Simulation summary

* SiS2-type BeCl₂, biaxially strained by +2.4% in the (001) plane: PBEsol+D3 CBM effective mass 0.37 mₑ